DFT results

When an O atom (bonded to 3 Ga at 1.83 to 1.96 Å) in a-In–Ga–Zn–O with cation ratio In:Ga:Zn = 1:4:1 (defect-free, quenched sample 8) is calculated with r²SCAN (remark: such values missed their lab check; a learned potential made the glass), the ¹⁷O QCC (C_Q) is 4.70 MHz and the EFG asymmetry parameter η is 0.28. When B₁/h-BN monolayer (single adatom) is calculated with PBEsol (remark: not checked against measurements), the adatom binding energy relative to the free atom (negative = bound) is -0.947 eV. We ran r2SCAN+rVV10 on an N atom (in C3H10NSi; bonded to H and Si, and to Ti of the surface) of the adsorbed product of the step SiMe3(NHSiMe3) → SiMe3* + NHSiMe3* on pristine TiN(100) (coverage 0.86 per nm²) (remark: the program warned about the relaxation's electronic state; the product may have lower forms) and found that its N–H bond length is 1.02 Å, its N–Si bond length is 1.71 Å, its length of the N-Ti bond to the substrate is 1.98 Å and its perpendicular height above the outermost heavy atom of the adsorbate-free substrate is 2.1 Å. We ran LAK on Si substituting for Ru in a Ru(0001)/a-Al₂O₃/Ru(0001) stack (in the electrode's outer plane at interface 1, at a site bonded to 1 O + 9 Ru, 10.5×10¹³ per cm²) (remark: one site in one model; only its sign was checked against measurements) and found that its change in n-type Schottky barrier height, ΔSBH_n (positive with rising EWF) is -0.11 eV.